Relaxed structures from a DFT study of Ni on Mo's site beside a vacancy of S in free-standing monolayer 2H-MoS2

They can include metastable forms and reference structures, such as a clean host or a free molecule. Learned potentials proposed many of the starting structures, and made any amorphous part.

A slab (Mo35NiS71, charge -2, net moment 4 μB), relaxed in HSE06:
107
Lattice="18.902 0 0 -9.451 16.3696 0 0 0 19" pbc="T T F"
S -1.58 4.618 7.931
S -7.772 15.408 7.876
S 7.758 15.396 7.887
S 3.17 1.822 7.95
S 6.312 1.826 8.005
S 9.453 1.821 8.025
S 12.591 1.818 8.009
S 15.744 1.813 7.957
S 11.027 4.549 8.03
S 1.598 4.575 7.959
S 4.731 4.56 8.016
S 7.878 4.552 8.031
S 14.176 4.555 8.013
S -3.154 7.299 8.01
S 0.007 7.301 8.006
S 3.153 7.284 8.02
S 6.3 7.278 8.032
S 9.452 7.275 8.033
S 12.602 7.278 8.027
S -4.718 10.003 8.018
S -1.571 10.009 8.017
S 1.573 10.006 8.02
S 4.714 9.992 8.024
S 7.87 9.995 8.02
S 11.032 9.998 8.018
S -6.276 12.709 7.987
S -3.133 12.721 8.009
S 0 12.726 8.019
S 3.129 12.715 8.014
S 6.265 12.696 7.99
S 9.45 12.716 7.98
S -4.67 15.439 7.967
S 4.67 15.433 7.985
S -1.558 15.454 8.011
S 1.561 15.452 8.016
S -0.005 1.724 8.138
Ni 9.434 16.064 9.301
Mo 1.575 2.777 9.446
Mo 3.204 -0.001 9.473
Mo 4.721 2.73 9.537
Mo 14.183 2.721 9.536
Mo -1.591 2.841 9.451
Mo -3.139 5.476 9.545
Mo 0.003 5.463 9.527
Mo -7.863 13.631 9.499
Mo -4.711 13.638 9.539
Mo 4.704 13.627 9.548
Mo 7.853 13.613 9.504
Mo 6.259 16.338 9.497
Mo -3.136 16.365 9.544
Mo 7.875 2.728 9.569
Mo 11.031 2.726 9.57
Mo 3.14 5.463 9.559
Mo 6.299 5.459 9.574
Mo 9.453 5.457 9.579
Mo 12.608 5.458 9.569
Mo -4.721 8.191 9.569
Mo -1.574 8.193 9.56
Mo 1.577 8.191 9.566
Mo 4.719 8.182 9.577
Mo 7.875 8.186 9.577
Mo 11.03 8.187 9.574
Mo -6.29 10.915 9.559
Mo -3.144 10.913 9.566
Mo -0.001 10.912 9.57
Mo 3.141 10.908 9.571
Mo 6.286 10.905 9.563
Mo 9.452 10.917 9.552
Mo -1.57 13.638 9.563
Mo 1.567 13.635 9.567
Mo -0.001 16.366 9.567
Mo 3.135 16.363 9.555
S 3.074 1.819 11.035
S 15.846 1.805 11.029
S 7.887 15.511 10.989
S -7.903 15.553 10.967
S 6.281 1.813 11.097
S 9.451 1.817 11.116
S 12.625 1.815 11.103
S -1.539 4.543 11.089
S 1.534 4.507 11.079
S 4.709 4.534 11.101
S 7.872 4.543 11.121
S 11.037 4.544 11.119
S 14.201 4.534 11.093
S -3.142 7.276 11.109
S 0.001 7.265 11.095
S 3.139 7.266 11.119
S 6.298 7.275 11.124
S 9.454 7.28 11.123
S 12.609 7.276 11.118
S -4.723 10.013 11.115
S -1.575 10.002 11.116
S 1.57 10.001 11.12
S 4.72 10.004 11.12
S 7.878 10.018 11.11
S 11.027 10.02 11.108
S -3.154 12.736 11.106
S -0.004 12.731 11.117
S 3.146 12.73 11.113
S 6.302 12.741 11.09
S -6.311 12.758 11.082
S 9.453 12.77 11.062
S -4.731 15.468 11.071
S -1.58 15.46 11.109
S 1.574 15.457 11.113
S 4.722 15.454 11.084

A slab (Mo35NiS71, charge -2, net moment 4 μB), relaxed in HSE06:
107
Lattice="18.902 0 0 -9.451 16.3696 0 0 0 19" pbc="T T F"
S 3.228 1.843 7.919
S 15.739 1.802 7.917
S -1.578 4.642 7.907
S 1.587 4.606 7.92
S -4.687 15.447 7.946
S 4.655 15.414 7.934
S 7.799 15.392 7.913
S -7.863 15.451 7.938
S 6.335 1.817 7.985
S 9.459 1.815 7.995
S 12.59 1.811 7.975
S 7.886 4.547 8
S 11.03 4.545 7.998
S 4.74 4.565 7.99
S 14.178 4.555 7.983
S -3.156 7.305 7.985
S 0.002 7.301 7.986
S 3.154 7.302 7.978
S 6.304 7.276 7.998
S 9.456 7.271 8.003
S 12.605 7.276 7.998
S -4.721 10.006 7.994
S -1.576 10.011 7.992
S 1.565 10.009 7.99
S 4.711 9.993 7.99
S 7.87 9.989 7.991
S 11.034 9.993 7.992
S -6.278 12.713 7.959
S -3.14 12.725 7.987
S -0.008 12.726 7.991
S 3.12 12.71 7.981
S 6.253 12.683 7.952
S 9.453 12.7 7.959
S 1.554 15.448 7.985
S -1.564 15.452 7.985
S 0.005 1.666 8.299
Ni 9.401 15.85 9.348
Mo 1.712 2.796 9.446
Mo -1.621 2.85 9.407
Mo 3.219 0.042 9.469
Mo 4.755 2.726 9.52
Mo 7.891 2.724 9.543
Mo 11.035 2.72 9.539
Mo 14.179 2.714 9.502
Mo -3.145 5.485 9.519
Mo 0.007 5.469 9.508
Mo 3.146 5.491 9.516
Mo 6.31 5.46 9.542
Mo 9.458 5.453 9.548
Mo 12.609 5.454 9.539
Mo -4.724 8.193 9.544
Mo -1.577 8.199 9.538
Mo 1.579 8.198 9.535
Mo 4.722 8.187 9.541
Mo 7.877 8.183 9.545
Mo 11.032 8.182 9.546
Mo -6.294 10.918 9.535
Mo -3.148 10.915 9.542
Mo -0.005 10.915 9.543
Mo 3.137 10.906 9.54
Mo 6.282 10.9 9.532
Mo 9.45 10.904 9.526
Mo -7.85 13.615 9.486
Mo -4.721 13.639 9.518
Mo -1.573 13.64 9.539
Mo 1.563 13.633 9.537
Mo 4.697 13.617 9.515
Mo 7.827 13.578 9.479
Mo 6.21 16.318 9.464
Mo -3.135 16.358 9.526
Mo -0.001 16.362 9.54
Mo 3.133 16.355 9.521
S 7.907 15.506 10.919
S -7.979 15.582 10.893
S 15.837 1.799 10.997
S 9.448 12.748 11.039
S 3.141 1.808 11.057
S 6.309 1.809 11.079
S 9.463 1.812 11.089
S 12.626 1.808 11.07
S -1.552 4.543 11.059
S 1.579 4.531 11.056
S 7.88 4.544 11.092
S 11.04 4.539 11.088
S 14.199 4.528 11.061
S 4.717 4.551 11.065
S -3.146 7.281 11.086
S 0.004 7.272 11.071
S 3.145 7.28 11.086
S 6.3 7.275 11.09
S 9.455 7.275 11.092
S 12.609 7.271 11.091
S -4.726 10.013 11.09
S -1.577 10.007 11.093
S 1.568 10.004 11.092
S 4.716 10.001 11.089
S 7.874 10.009 11.081
S 11.027 10.011 11.082
S -3.157 12.739 11.081
S -0.006 12.731 11.091
S 3.139 12.724 11.082
S 6.285 12.726 11.069
S -6.307 12.754 11.07
S 4.707 15.435 11.068
S -4.737 15.465 11.059
S -1.578 15.456 11.087
S 1.572 15.454 11.083

A slab (Mo35NiS71, charge -2, net moment 6 μB), relaxed in HSE06:
107
Lattice="18.902 0 0 -9.451 16.3696 0 0 0 19" pbc="T T F"
S 3.186 1.806 7.941
S 15.715 1.806 7.941
S -1.582 4.634 7.928
S 1.581 4.634 7.928
S -7.759 15.397 7.881
S 7.758 15.397 7.881
S 6.321 1.813 8.002
S 9.451 1.814 8.021
S 12.581 1.813 8.002
S 7.879 4.545 8.02
S 11.023 4.545 8.02
S 4.731 4.554 8.006
S 14.17 4.554 8.006
S -3.156 7.303 8.003
S 0 7.307 8.006
S 3.156 7.303 8.003
S 6.301 7.276 8.018
S 9.451 7.272 8.022
S 12.601 7.276 8.018
S -4.715 10.001 8.014
S -1.571 10.011 8.016
S 1.571 10.011 8.016
S 4.715 10.001 8.014
S 7.869 9.994 8.01
S 11.033 9.994 8.01
S -6.268 12.699 7.984
S -3.128 12.717 8.009
S 0 12.726 8.019
S 3.128 12.717 8.009
S 6.268 12.699 7.984
S 9.451 12.712 7.973
S -4.667 15.431 7.981
S -1.559 15.449 8.014
S 1.559 15.449 8.014
S 4.667 15.431 7.981
S 0 1.739 8.199
Ni 9.451 16.043 9.295
Mo 1.656 2.831 9.44
Mo 17.246 2.831 9.44
Mo 4.733 2.715 9.532
Mo 14.168 2.715 9.532
Mo -3.147 5.483 9.536
Mo 0 5.475 9.526
Mo 3.147 5.483 9.536
Mo 9.451 10.912 9.543
Mo -7.858 13.614 9.496
Mo -4.705 13.626 9.542
Mo 4.705 13.625 9.542
Mo 7.857 13.614 9.497
Mo -6.252 16.337 9.493
Mo 6.252 16.337 9.494
Mo 7.877 2.723 9.565
Mo 11.025 2.723 9.565
Mo 6.3 5.456 9.56
Mo 9.451 5.454 9.568
Mo 12.602 5.456 9.56
Mo -4.724 8.19 9.564
Mo -1.578 8.198 9.559
Mo 1.578 8.198 9.559
Mo 4.724 8.19 9.564
Mo 7.874 8.184 9.564
Mo 11.027 8.184 9.564
Mo -6.289 10.907 9.554
Mo -3.143 10.91 9.565
Mo 0 10.913 9.57
Mo 3.143 10.91 9.565
Mo 6.289 10.907 9.554
Mo -1.569 13.634 9.566
Mo 1.568 13.634 9.566
Mo -3.131 16.361 9.552
Mo 0 16.363 9.568
Mo 3.131 16.361 9.552
S 3.09 1.793 11.039
S 15.812 1.793 11.039
S -7.891 15.515 10.981
S 7.89 15.515 10.982
S 6.288 1.813 11.1
S 9.451 1.815 11.114
S 12.614 1.813 11.101
S -1.564 4.54 11.075
S 1.563 4.54 11.075
S 4.709 4.535 11.083
S 7.87 4.544 11.111
S 11.031 4.544 11.111
S 14.193 4.535 11.083
S -3.148 7.277 11.105
S 0 7.274 11.094
S 3.148 7.277 11.105
S 6.298 7.273 11.11
S 9.451 7.277 11.112
S 12.604 7.273 11.11
S -4.724 10.007 11.112
S -1.574 10.003 11.117
S 1.574 10.003 11.117
S 4.724 10.007 11.112
S 7.877 10.014 11.1
S 11.024 10.014 11.1
S -6.307 12.742 11.082
S -3.149 12.728 11.11
S 0 12.729 11.119
S 3.149 12.728 11.11
S 6.307 12.742 11.082
S 9.451 12.76 11.056
S -4.72 15.449 11.08
S 4.719 15.449 11.08
S -1.575 15.455 11.113
S 1.574 15.455 11.113

A slab (Mo35NiS71, charge -2), relaxed in HSE06:
107
Lattice="18.902 0 0 -9.451 16.3696 0 0 0 19" pbc="T T F"
S 3.163 1.836 7.924
S 15.71 1.852 7.923
S -1.589 4.592 7.921
S 1.591 4.559 7.949
S -6.257 12.691 7.944
S -7.815 15.403 7.902
S -4.67 15.435 7.926
S 7.842 15.427 7.919
S 4.692 15.451 7.944
S 6.305 1.827 7.98
S 9.446 1.822 7.994
S 12.581 1.824 7.982
S 4.725 4.563 7.994
S 7.872 4.552 8.004
S 11.02 4.552 8.002
S 14.168 4.571 7.987
S -3.151 7.296 7.98
S 0.004 7.29 7.983
S 3.149 7.281 7.995
S 6.296 7.276 8.006
S 9.447 7.274 8.006
S 12.6 7.279 7.998
S -4.711 9.995 7.987
S -1.566 10.007 7.985
S 1.576 10.004 7.992
S 4.715 9.994 7.997
S 7.867 9.992 7.994
S 11.033 9.992 7.99
S -3.126 12.719 7.976
S 0.006 12.727 7.985
S 3.138 12.723 7.985
S 6.267 12.701 7.954
S 9.449 12.701 7.957
S -1.557 15.455 7.978
S 1.566 15.456 7.982
S -0.018 1.632 8.262
Ni 9.472 15.827 9.333
Mo 3.23 0.014 9.444
Mo 1.573 2.762 9.441
Mo 17.264 2.809 9.45
Mo 15.689 0.049 9.464
Mo 4.716 2.733 9.515
Mo 7.87 2.727 9.54
Mo 11.02 2.728 9.541
Mo 14.167 2.739 9.511
Mo -3.141 5.484 9.522
Mo -0.009 5.454 9.508
Mo 3.137 5.465 9.54
Mo 6.295 5.459 9.549
Mo 12.599 5.464 9.542
Mo -4.718 8.189 9.54
Mo -1.574 8.193 9.532
Mo 1.575 8.189 9.539
Mo 11.028 8.186 9.546
Mo -6.281 10.907 9.529
Mo -3.139 10.91 9.533
Mo 0.003 10.914 9.538
Mo 3.144 10.912 9.541
Mo 6.287 10.911 9.536
Mo 9.452 10.907 9.525
Mo -7.824 13.587 9.472
Mo -4.708 13.632 9.506
Mo -1.565 13.639 9.529
Mo 1.572 13.641 9.533
Mo 4.72 13.639 9.515
Mo 7.837 13.601 9.48
Mo -3.139 16.359 9.513
Mo 0.001 16.367 9.535
Mo 3.142 16.362 9.521
Mo 9.447 5.457 9.552
Mo 4.717 8.184 9.551
Mo 7.87 8.185 9.55
S -7.927 15.534 10.894
S 7.962 15.561 10.894
S 3.082 1.816 11.021
S 15.796 1.825 11.033
S 9.455 12.755 11.032
S -4.73 15.46 11.048
S 6.281 1.808 11.068
S 9.446 1.815 11.086
S 12.61 1.814 11.072
S -1.557 4.534 11.068
S 1.531 4.509 11.058
S 4.708 4.537 11.079
S 7.868 4.541 11.094
S 11.029 4.545 11.092
S 14.189 4.551 11.069
S -3.14 7.28 11.084
S -0.003 7.262 11.069
S 3.137 7.271 11.095
S 6.294 7.276 11.098
S 9.451 7.279 11.095
S 12.607 7.279 11.091
S -4.714 10.007 11.085
S -1.57 10.004 11.085
S 1.572 10.005 11.09
S 4.719 10.008 11.092
S 7.875 10.016 11.083
S 11.031 10.015 11.079
S -6.286 12.739 11.064
S -3.146 12.735 11.071
S 0.002 12.734 11.083
S 3.154 12.74 11.077
S 6.299 12.748 11.07
S -1.577 15.458 11.076
S 1.58 15.46 11.08
S 4.743 15.471 11.053

A slab (Mo35NiS71, charge +2), relaxed in rev-vdW-DF2:
107
Lattice="19.0201 0 0 -9.5101 16.4719 0 0 0 19" pbc="T T F"
S 6.35 1.848 7.942
S 12.671 1.848 7.944
S 3.183 1.854 7.903
S 15.837 1.854 7.904
S -1.61 4.59 7.901
S 1.609 4.588 7.902
S -6.319 12.777 7.923
S -3.162 12.803 7.944
S 3.162 12.803 7.945
S 6.318 12.777 7.924
S 9.51 12.773 7.917
S -7.899 15.51 7.885
S -4.726 15.545 7.906
S 4.727 15.545 7.907
S 7.897 15.509 7.885
S -1.579 15.562 7.945
S 1.579 15.562 7.946
S 9.511 1.84 7.959
S 4.77 4.585 7.961
S 7.929 4.582 7.971
S 11.092 4.582 7.972
S 14.251 4.585 7.962
S -3.179 7.319 7.961
S 0 7.318 7.951
S 3.178 7.319 7.96
S 6.346 7.318 7.969
S 9.51 7.314 7.974
S 12.675 7.317 7.97
S 7.924 10.046 7.958
S 11.096 10.045 7.958
S -4.755 10.052 7.961
S -1.587 10.061 7.954
S 1.587 10.061 7.954
S 4.755 10.052 7.961
S 0 12.809 7.95
S -0.001 1.645 8.186
Ni 9.509 16.084 9.325
Mo 3.193 0.013 9.44
Mo 15.827 0.012 9.442
Mo -1.585 2.815 9.437
Mo 1.585 2.813 9.436
Mo 6.334 0.011 9.502
Mo 9.51 0.006 9.521
Mo 12.686 0.011 9.504
Mo 4.754 2.747 9.512
Mo 7.924 2.747 9.532
Mo 11.097 2.747 9.532
Mo 14.266 2.747 9.513
Mo -3.164 5.482 9.529
Mo 0 5.453 9.497
Mo 3.164 5.482 9.529
Mo 6.342 5.494 9.541
Mo 9.51 5.489 9.545
Mo 12.679 5.493 9.542
Mo -1.589 8.229 9.523
Mo 1.588 8.229 9.523
Mo 4.758 8.228 9.537
Mo 7.926 8.232 9.542
Mo 11.095 8.232 9.542
Mo 14.262 8.228 9.537
Mo -3.171 10.98 9.523
Mo 0 10.978 9.522
Mo 3.171 10.98 9.524
Mo 6.345 10.974 9.523
Mo 9.51 10.974 9.518
Mo 12.675 10.975 9.523
Mo -7.905 13.709 9.47
Mo -4.759 13.727 9.499
Mo -1.587 13.731 9.515
Mo 1.587 13.731 9.516
Mo 4.759 13.727 9.5
Mo 7.904 13.708 9.47
S -7.997 15.643 10.927
S 7.996 15.641 10.928
S 3.083 1.846 11.034
S 15.939 1.846 11.036
S 6.328 1.826 11.089
S 9.51 1.827 11.1
S 12.692 1.826 11.09
S -1.551 4.543 11.086
S 1.551 4.542 11.085
S 4.751 4.565 11.095
S 7.923 4.57 11.111
S 11.097 4.57 11.112
S 14.27 4.564 11.096
S -3.164 7.312 11.1
S 0 7.291 11.075
S 3.164 7.311 11.1
S 6.339 7.32 11.114
S 9.51 7.319 11.115
S 12.681 7.32 11.114
S -4.756 10.069 11.097
S -1.585 10.062 11.092
S 1.585 10.062 11.092
S 4.756 10.068 11.097
S 7.928 10.07 11.101
S 11.092 10.071 11.101
S -6.346 12.826 11.073
S -3.177 12.82 11.082
S 0 12.815 11.085
S 3.176 12.82 11.082
S 6.346 12.825 11.074
S 9.51 12.834 11.055
S -4.78 15.57 11.053
S -1.595 15.564 11.081
S 1.595 15.563 11.082
S 4.779 15.57 11.054

A slab (Mo35NiS71, charge +1, net moment 1 μB), relaxed in rev-vdW-DF2:
107
Lattice="19.0201 0 0 -9.5101 16.4719 0 0 0 19" pbc="T T F"
S 6.352 1.848 7.947
S 12.668 1.848 7.947
S 3.197 1.856 7.907
S 15.822 1.856 7.907
S -1.607 4.573 7.922
S 1.606 4.573 7.922
S -6.311 12.777 7.924
S -3.159 12.8 7.948
S 3.159 12.801 7.948
S 6.311 12.777 7.924
S 9.51 12.785 7.923
S -7.881 15.507 7.886
S -4.719 15.546 7.906
S 4.719 15.546 7.906
S 7.881 15.508 7.886
S -1.576 15.559 7.946
S 1.575 15.559 7.946
S 9.51 1.84 7.961
S 4.767 4.591 7.966
S 7.928 4.585 7.973
S 11.091 4.585 7.973
S 14.253 4.592 7.966
S -3.175 7.317 7.966
S 0 7.311 7.959
S 3.175 7.317 7.966
S 6.343 7.321 7.974
S 9.51 7.319 7.978
S 12.677 7.321 7.974
S -4.752 10.052 7.964
S -1.584 10.057 7.959
S 1.584 10.057 7.959
S 4.752 10.052 7.964
S 7.923 10.052 7.962
S 11.096 10.052 7.962
S 0 12.805 7.953
S 0 1.597 8.253
Ni 9.511 16.004 9.329
Mo 3.216 0.029 9.445
Mo 15.804 0.03 9.445
Mo 6.342 0.005 9.505
Mo 9.51 0.004 9.522
Mo 12.678 0.005 9.505
Mo 7.926 2.749 9.533
Mo 11.094 2.749 9.533
Mo -1.601 2.783 9.453
Mo 1.6 2.783 9.453
Mo 4.761 2.754 9.516
Mo 14.258 2.754 9.516
Mo -3.165 5.486 9.536
Mo 0 5.455 9.51
Mo 3.165 5.486 9.536
Mo 6.343 5.496 9.543
Mo 9.51 5.492 9.546
Mo 12.677 5.496 9.543
Mo -1.587 8.227 9.529
Mo 1.586 8.227 9.529
Mo 4.754 8.23 9.54
Mo 7.925 8.237 9.543
Mo 11.095 8.237 9.543
Mo 14.266 8.23 9.54
Mo -3.168 10.978 9.527
Mo 0 10.976 9.526
Mo 3.168 10.978 9.527
Mo 6.34 10.977 9.525
Mo 9.51 10.98 9.519
Mo 12.68 10.977 9.525
Mo -7.888 13.712 9.47
Mo -4.753 13.726 9.501
Mo -1.584 13.729 9.517
Mo 1.584 13.729 9.517
Mo 4.753 13.726 9.501
Mo 7.888 13.712 9.47
S -7.984 15.644 10.921
S 7.985 15.645 10.921
S 3.112 1.842 11.048
S 15.907 1.842 11.049
S 9.51 12.846 11.049
S 6.334 1.825 11.089
S 9.51 1.827 11.099
S 12.686 1.825 11.089
S -1.557 4.533 11.088
S 1.556 4.533 11.088
S 4.752 4.57 11.099
S 7.924 4.572 11.111
S 11.095 4.572 11.111
S 14.267 4.57 11.1
S -3.163 7.312 11.106
S 0 7.292 11.084
S 3.163 7.312 11.106
S 6.339 7.324 11.114
S 9.51 7.323 11.114
S 12.681 7.324 11.114
S -4.754 10.07 11.099
S -1.583 10.061 11.096
S 1.583 10.061 11.096
S 4.753 10.07 11.099
S 7.928 10.077 11.101
S 11.091 10.077 11.101
S -6.34 12.827 11.076
S -3.174 12.819 11.083
S 0 12.814 11.088
S 3.174 12.819 11.083
S 6.34 12.827 11.077
S -4.77 15.569 11.057
S -1.591 15.561 11.084
S 1.591 15.561 11.084
S 4.77 15.569 11.057

A slab (Mo35NiS71), relaxed in rev-vdW-DF2:
107
Lattice="19.0201 0 0 -9.5101 16.4719 0 0 0 19" pbc="T T F"
S 3.213 1.862 7.905
S 15.807 1.863 7.906
S -1.606 4.554 7.943
S 1.605 4.554 7.943
S -6.3 12.775 7.923
S 6.3 12.775 7.923
S 9.51 12.797 7.929
S -7.862 15.507 7.883
S -4.712 15.546 7.905
S 4.712 15.547 7.906
S 7.862 15.508 7.884
S -1.572 15.555 7.947
S 1.572 15.555 7.948
S 6.356 1.848 7.951
S 9.51 1.84 7.964
S 12.664 1.848 7.952
S 4.768 4.598 7.97
S 7.929 4.588 7.977
S 11.091 4.588 7.977
S 14.252 4.598 7.971
S -3.171 7.314 7.972
S 0 7.301 7.968
S 3.171 7.314 7.972
S 6.342 7.326 7.979
S 9.51 7.325 7.982
S 12.678 7.326 7.979
S -4.748 10.051 7.969
S -1.582 10.051 7.965
S 1.582 10.051 7.965
S 4.748 10.051 7.969
S 7.922 10.059 7.965
S 11.098 10.059 7.965
S -3.153 12.797 7.95
S 0 12.8 7.956
S 3.154 12.797 7.951
S 0 1.543 8.325
Ni 9.51 15.922 9.326
Mo 3.242 0.053 9.446
Mo 15.779 0.054 9.447
Mo 6.35 -0.001 9.506
Mo 9.51 0.001 9.523
Mo 12.67 -0.001 9.507
Mo 1.62 2.745 9.466
Mo 17.4 2.745 9.468
Mo 4.768 2.76 9.519
Mo 7.928 2.75 9.534
Mo 11.091 2.75 9.535
Mo 14.252 2.76 9.52
Mo -3.166 5.487 9.543
Mo 0 5.45 9.522
Mo 3.166 5.487 9.542
Mo 6.345 5.5 9.546
Mo 9.51 5.496 9.549
Mo 12.675 5.5 9.547
Mo -4.751 8.231 9.545
Mo -1.584 8.223 9.536
Mo 1.584 8.223 9.536
Mo 4.751 8.231 9.545
Mo 7.924 8.243 9.546
Mo 11.096 8.243 9.546
Mo -6.334 10.979 9.528
Mo -3.164 10.975 9.53
Mo 0 10.973 9.53
Mo 3.164 10.975 9.53
Mo 6.334 10.979 9.528
Mo 9.51 10.988 9.52
Mo -7.866 13.717 9.468
Mo -4.746 13.725 9.501
Mo -1.58 13.726 9.52
Mo 1.58 13.726 9.52
Mo 4.746 13.725 9.502
Mo 7.867 13.717 9.469
S -7.977 15.652 10.906
S 7.978 15.653 10.906
S 9.51 12.862 11.04
S 3.143 1.839 11.063
S 6.34 1.824 11.088
S 9.51 1.826 11.1
S 12.679 1.824 11.089
S 15.877 1.84 11.064
S -1.562 4.518 11.09
S 1.562 4.517 11.089
S 4.756 4.575 11.103
S 7.926 4.574 11.113
S 11.094 4.574 11.113
S 14.264 4.575 11.104
S -3.162 7.311 11.112
S 0 7.286 11.092
S 3.162 7.31 11.112
S 6.34 7.328 11.116
S 9.51 7.329 11.116
S 12.68 7.328 11.117
S -4.75 10.07 11.103
S -1.582 10.058 11.1
S 1.582 10.058 11.1
S 4.751 10.07 11.103
S 7.929 10.086 11.101
S 11.091 10.086 11.101
S -6.332 12.829 11.079
S -3.17 12.817 11.084
S 0 12.811 11.091
S 3.17 12.817 11.085
S 6.332 12.829 11.08
S -4.762 15.569 11.06
S -1.588 15.557 11.086
S 1.587 15.557 11.087
S 4.762 15.569 11.061

A slab (Mo35NiS71, charge -1, net moment 1 μB), relaxed in rev-vdW-DF2:
107
Lattice="19.0201 0 0 -9.5101 16.4719 0 0 0 19" pbc="T T F"
S 3.192 1.857 7.908
S 15.828 1.858 7.909
S -1.603 4.586 7.923
S 1.602 4.585 7.923
S -6.299 12.769 7.921
S 6.299 12.769 7.921
S 9.51 12.775 7.932
S -7.881 15.498 7.886
S -4.724 15.544 7.913
S 4.724 15.544 7.913
S 7.88 15.498 7.886
S 6.345 1.845 7.958
S 9.51 1.837 7.97
S 12.675 1.845 7.958
S 4.76 4.595 7.97
S 7.926 4.581 7.98
S 11.094 4.581 7.98
S 14.26 4.595 7.97
S -3.169 7.327 7.966
S 0 7.326 7.959
S 3.169 7.326 7.966
S 6.338 7.321 7.979
S 9.51 7.317 7.983
S 12.682 7.321 7.979
S -4.743 10.052 7.966
S -1.581 10.064 7.962
S 1.581 10.064 7.962
S 4.743 10.052 7.966
S 7.918 10.05 7.966
S 11.102 10.05 7.966
S -3.154 12.801 7.953
S 0 12.809 7.958
S 3.154 12.801 7.953
S -1.576 15.559 7.954
S 1.577 15.559 7.954
S 0 1.569 8.35
Ni 9.51 15.884 9.341
Mo 3.224 0.041 9.449
Mo 15.796 0.041 9.45
Mo 9.51 0.001 9.529
Mo 7.923 2.746 9.538
Mo 11.097 2.746 9.538
Mo -1.6 2.791 9.454
Mo 1.599 2.791 9.454
Mo 4.751 2.759 9.519
Mo 14.269 2.759 9.519
Mo -3.161 5.503 9.535
Mo 0 5.479 9.51
Mo 3.161 5.503 9.535
Mo 6.338 5.495 9.546
Mo 12.682 5.495 9.546
Mo -4.747 8.233 9.543
Mo -1.583 8.237 9.532
Mo 1.583 8.237 9.532
Mo 4.747 8.233 9.543
Mo 7.921 8.234 9.545
Mo 11.099 8.234 9.545
Mo -6.325 10.974 9.528
Mo -3.162 10.978 9.531
Mo 0 10.982 9.53
Mo 3.162 10.978 9.531
Mo 6.325 10.974 9.528
Mo 9.51 10.971 9.521
Mo -7.872 13.677 9.471
Mo -4.748 13.721 9.504
Mo -1.581 13.728 9.523
Mo 1.581 13.728 9.523
Mo 4.748 13.721 9.504
Mo 7.872 13.677 9.471
Mo -3.17 16.469 9.511
Mo 3.17 16.469 9.512
Mo 9.51 5.49 9.55
S -7.989 15.629 10.918
S 7.989 15.629 10.918
S 9.51 12.831 11.045
S 3.111 1.832 11.053
S 6.325 1.824 11.089
S 9.51 1.826 11.103
S 12.695 1.824 11.089
S 15.909 1.832 11.053
S -1.555 4.546 11.085
S 1.555 4.545 11.084
S 4.743 4.575 11.1
S 7.921 4.571 11.113
S 11.099 4.571 11.113
S 14.277 4.575 11.1
S -3.158 7.32 11.109
S 0 7.304 11.087
S 3.158 7.32 11.109
S 6.334 7.323 11.114
S 9.51 7.323 11.114
S 12.686 7.324 11.114
S -4.746 10.069 11.104
S -1.58 10.066 11.1
S 1.58 10.066 11.1
S 4.746 10.069 11.104
S 7.923 10.075 11.099
S 11.097 10.075 11.099
S -6.33 12.818 11.085
S -3.17 12.818 11.086
S 0 12.816 11.094
S 3.17 12.818 11.086
S 6.33 12.818 11.085
S -4.776 15.566 11.061
S -1.592 15.559 11.09
S 1.592 15.559 11.09
S 4.776 15.566 11.062

A slab (Mo35NiS71, charge -2, net moment 2 μB), relaxed in rev-vdW-DF2:
107
Lattice="19.0201 0 0 -9.5101 16.4719 0 0 0 19" pbc="T T F"
S 3.174 1.86 7.916
S 15.846 1.86 7.916
S -1.594 4.588 7.926
S 1.593 4.587 7.927
S -6.301 12.776 7.924
S 6.301 12.776 7.925
S 9.51 12.783 7.929
S -7.87 15.511 7.884
S -4.715 15.542 7.91
S 4.715 15.542 7.91
S 7.871 15.511 7.885
S 6.343 1.839 7.964
S 9.51 1.835 7.977
S 12.677 1.839 7.964
S 4.754 4.592 7.974
S 7.924 4.579 7.986
S 11.097 4.579 7.986
S 14.266 4.592 7.974
S -3.167 7.326 7.97
S 0 7.339 7.959
S 3.167 7.326 7.971
S 6.336 7.32 7.983
S 9.51 7.317 7.987
S 12.684 7.32 7.983
S -4.743 10.056 7.97
S -1.581 10.069 7.966
S 1.581 10.069 7.966
S 4.743 10.055 7.97
S 7.918 10.054 7.969
S 11.102 10.054 7.969
S -3.152 12.802 7.958
S 0 12.809 7.963
S 3.152 12.802 7.958
S -1.574 15.556 7.96
S 1.574 15.556 7.96
S -0.001 1.619 8.21
Ni 9.51 15.918 9.323
Mo 3.239 0.028 9.453
Mo 15.781 0.029 9.453
Mo 7.921 2.742 9.544
Mo 11.099 2.742 9.544
Mo -1.571 2.797 9.458
Mo 1.57 2.796 9.458
Mo 4.744 2.754 9.518
Mo 14.275 2.754 9.518
Mo -3.153 5.5 9.537
Mo 0 5.493 9.507
Mo 3.153 5.499 9.537
Mo 6.334 5.493 9.549
Mo 12.686 5.494 9.549
Mo -4.745 8.236 9.546
Mo -1.583 8.243 9.535
Mo 1.583 8.243 9.535
Mo 4.745 8.236 9.546
Mo 7.921 8.237 9.548
Mo 11.099 8.237 9.548
Mo -6.325 10.979 9.529
Mo -3.162 10.981 9.535
Mo 0 10.984 9.535
Mo 3.162 10.981 9.535
Mo 6.325 10.979 9.53
Mo 9.51 10.978 9.521
Mo -7.879 13.687 9.469
Mo -4.745 13.724 9.508
Mo -1.579 13.727 9.529
Mo 1.579 13.727 9.529
Mo 4.745 13.724 9.508
Mo 7.88 13.687 9.469
Mo -3.167 16.462 9.517
Mo 0 16.47 9.535
Mo 3.167 16.462 9.517
Mo 9.51 5.489 9.554
S -7.999 15.652 10.901
S 7.999 15.653 10.901
S 3.089 1.835 11.043
S 15.931 1.835 11.043
S 9.51 12.841 11.048
S 6.319 1.821 11.092
S 9.51 1.825 11.108
S 12.701 1.821 11.092
S -1.539 4.549 11.092
S 1.539 4.549 11.092
S 4.736 4.569 11.101
S 7.918 4.57 11.115
S 11.102 4.57 11.115
S 14.284 4.569 11.1
S -3.155 7.318 11.11
S 0 7.312 11.089
S 3.155 7.318 11.11
S 6.333 7.323 11.115
S 9.51 7.325 11.116
S 12.688 7.323 11.115
S -4.747 10.072 11.106
S -1.581 10.069 11.105
S 1.581 10.069 11.105
S 4.747 10.072 11.106
S 7.924 10.08 11.099
S 11.097 10.08 11.099
S -6.335 12.826 11.083
S -3.171 12.819 11.091
S 0 12.815 11.101
S 3.171 12.819 11.092
S 6.336 12.826 11.083
S -4.77 15.561 11.073
S -1.591 15.557 11.097
S 1.591 15.557 11.097
S 4.77 15.561 11.073
